First-principles data

Compound & Symmetry & System & Method & Result \\
\hline
CuGa3In2O6 & C2/m, no. 12 & (001)-plane biaxial strain: +3% & MACE-MPA-0 (machine-learned potential) & volume per atom 13.3 Å³/atom \\
InBNAs & R3m & - & PET-OMat-S (machine-learned potential) & G_VRH 50.18 GPa; Young's modulus E in the Hill approximation 130.5 GPa; C11 201.4 GPa; C12 63.75 GPa; C13 50.12 GPa; C33 250.1 GPa \\
OTe5Zn6 & Pm, no. 6 & - & HSE06 & calculated electronic band gap 0.40 eV \\
ZrTa2SiC2 & P63mc & - & MACE-MPA-0 (machine-learned potential) & formation energy -0.66 eV per atom \\
Si2Ta3 & P4/mbm, no. 127 & - & optB88-vdW & volume per atom 15.9 Å³/atom \\
Mg2SiGeAs4 & I-4 & - & mTASK & hole eff. mass (directional harmonic avg.) 0.313 m_e \\
SrMn2Sn2 & I4/mmm & - & r2SCAN & lowest q = 0 optical phonon frequency ν_opt (minus sign if imaginary) 36.11 1/cm \\
CsRbAu2O4 & Amm2 & - & LDA & one-third of the trace of the high-frequency dielectric tensor 3.510; directionally averaged long-wavelength refractive index 1.873 \\